{"compound": "PtIn", "space_group": "P6₃/mmc, no. 194", "method": "DFT-r2SCAN", "volume-normalised absorption cross-section of a small spherical particle in water over 400–700 nm [μm²/μm³]": 18, "volume-normalised absorption cross-section of a small spherical particle in water over 700–1350 nm [μm²/μm³]": 7.0}
{"compound": "La2Sc2Ge2H", "space_group": "I4/mmm", "method": "DFT-r2SCAN", "volume-normalised absorption cross-section of a small spherical particle in water over 400–700 nm [μm²/μm³]": 16, "volume-normalised absorption cross-section of a small spherical particle in water over 700–1350 nm [μm²/μm³]": 4.9}